| formula | space group | case | theory | remark | result |
|---|---|---|---|---|---|
| hexagonal VNi7 | P-6m2, hexagonal | neutral Ni vacancy (site 1 of 3), 24-atom cell, Ni-rich | optB86b-vdW | doubtful: it includes the strain energy of another functional's geometry | defect formation energy 1.49 eV |
| Ti5Ru8Al3 | P2/m | - | SG4 | - | density of states within about 0.4 eV of the Fermi energy 0.481 states/eV per atom |
| rhombohedral BaNiGa2 (11-20) surface | R-3m, rhombohedral | 4.1 Å film | HSE06 | - | density of states within about 0.2 eV of the Fermi energy 0.582 states/eV per atom |
| IrCoGa2 | P4/mmm | - | r²SCAN | - | average volume per atom 12.8 Å^3/atom |
| triclinic WMo3Se3Te5 | P1, triclinic | neutral Te vacancy (site 5 of 5), 24-atom cell, from the pure elements | PET-MAD-S 1.6 (machine-learned potential) | doubtful: it includes the strain energy of another functional's geometry | defect formation energy 2.29 eV |
| orthorhombic BaMo2F8 (010) surface | Immm, orthorhombic | 8.3 Å film | r2SCAN+D3(BJ) | not the ground state | electron affinity 3.38 eV |
| Nb6PtAl | Pm-3 | - | vdW-DF | doubtful: it includes the strain energy of another functional's geometry | enthalpy of formation -0.28 eV per atom |
| C11b Cr2Al | I4/mmm | Nb substituting for Al, 1 in 9 | HSE06 | - | substitution energy E_sub 0.51 eV |